Computed values

SrTcO3 in Pm-3m; r2SCAN; net spin moment 0.00 μB/atom